Computed values

LaAuSb2 in P4/nmm by MS2 → stiffness matrix element C11 123 GPa, stiffness matrix element C12 54.9 GPa, stiffness matrix element C13 54.8 GPa, stiffness matrix element C33 89.1 GPa, stiffness matrix element C66 47.8 GPa
Rb in Im-3m by DFT-PBEsol (remark: from a calculation that gave no moduli) → stiffness matrix element C11 3.3 GPa, stiffness matrix element C12 2.8 GPa, stiffness matrix element C13 2.8 GPa, stiffness matrix element C33 3.3 GPa, stiffness matrix element C44 2.1 GPa, stiffness matrix element C66 2.1 GPa [expt.: C11 2.96 GPa (cubic, single crystal, 170 K), C12 2.44 GPa (bcc), C44 1.71 GPa (cubic, single crystal, 170 K)]